At the HLE17 level, a neutral P vacancy (VP) in strontium indium phosphide (SrInP) (P3m1, no. 156) (27-atom cell) (remark: doubtful) shows a net μ_spin per cell of 0.250 μB and a maximum spin magnetic moment on a single atom of 0.011 μB.

According to r²SCAN, Mn incorporated on the Ru sublattice (MnRu) in intermetallic RuPd₇ (Fm3̄m, no. 225) (1 in 4) (remark: doubtful) has a net μ_spin per cell of 7.206 μB.